Simulation summary

| compound | space group | method | reciprocal screening length [Å⁻¹] |
|---|---|---|---|
| Na₄WO₅ | P1̄, No. 2 | a fit to the RPA's screening (on r2SCAN's bands) | 1.35 |
| ordered MgSn₀.₅Si₀.₅P₂ | I4̄, No. 82 | a fit to the RPA's screening (on r2SCAN's bands) | 1.18 |
| BaCa2O3 | P-3m1 | a fit to the RPA's screening (on r2SCAN's bands) | 1.40 |
| Ba2Ag2HfSe5 | C2/m | a fit to the RPA's screening (on r2SCAN's bands) | 1.25 |
| ordered CuGa₀.₅Al₀.₅SeS | C2, No. 5 | a fit to the RPA's screening (on r2SCAN's bands) | 1.25 |
| Bi6TiO8(PO4)2 | C2 | a fit to the RPA's screening (on r2SCAN's bands) | 1.34 |
| MgZn7O8 | P3m1 | a fit to the RPA's screening (on r2SCAN's bands) | 1.37 |
| ordered Mg₀.₇₅Cd₀.₂₅Te | P4̄3m, No. 215 | a fit to the RPA's screening (on r2SCAN's bands) | 1.10 |